the reaction Nb(Cp)* + H* → Nb* + CpH* on Si-terminated NbSi2(10-12); harmonic transition-state theory on optB88-vdW//rev-vdW-DF2 (remark: the same calculation in rev-vdW-DF2 missed its lab check on barriers; the surface itself rearranges; the saddle has no imaginary mode on a rigid slab; the saddle is only one stage's, and another may be higher; the barrier may be too low, as DFT didn't follow the whole path; DFT didn't follow the whole path); 300 °C reverse rate constant per site at unit coverages, log10(k/s⁻¹): -0.3
NH₃ oxidative addition at Rh(Me-amd)(CO) forming RhH(Me-amd)(NH₂)(CO) in the gas phase, Me-amd: N,N'-dimethylacetamidinate; PW6B95-D3(BJ)//ωB97X-D3(BJ) (remark: the same calculation in ωB97M-V missed its lab check on transition metals' reaction enthalpies; a species has a lower, rearranged form); ΔHr(T = 298 K): -20.6 kJ/mol